{"formula": "the gas-phase dissociation BHF⁻ → BH⁻ + F", "xc": "ωB97M-V//ωB97X-D3(BJ)", "remark": "not checked against measurements", "0 K dissociation energy [eV]": 6.53}
{"formula": "the reaction CH3I* → CH3* + I* on C49-TiSi2(021)", "xc": "non-spin-polarized r²SCAN+rVV10//rev-vdW-DF2 in VASP", "remark": "the same calculation in rev-vdW-DF2 missed its lab check; these minima needn't be the lowest", "activation barrier of the forward step, referenced to the local minimum just before the saddle point [eV]": 0.636, "E_a,rev from the local minimum directly following the TS [eV]": 2.463}
{"formula": "wurtzite AlN co-doped with Mg (16.7% of cation sites) and Ti (16.7% of cation sites)", "case": "(0001) film, +3% biaxial strain, one Al32Mg8Ti8N48 SQS", "xc": "DFT-LDA", "remark": "the same calculation in r2SCAN+rVV10 missed its lab check; functionals disagree widely", "electromechanical coupling factor kt² [%]": 45.6}
{"formula": "fluorite-type NiSi2", "case": "cobalt incorporated on the nickel sublattice (Co_Ni)", "xc": "DFT (PBEsol)", "remark": "not checked against measurements", "change in defect formation energy at -1.5% volumetric strain under hydrostatic deformation [meV]": -48, "change in defect formation energy at +1.5% volumetric strain under hydrostatic deformation [meV]": 47, "strain-induced change in formation energy, (001) biaxial strain of -2% [meV]": -31, "strain-induced change in formation energy, (001) biaxial strain of +2% [meV]": 47, "formation energy change ΔE_form (uniaxial stress ∥ [100], -1% strain) [meV]": -4, "formation energy change ΔE_form (uniaxial stress ∥ [100], +1% strain) [meV]": 7}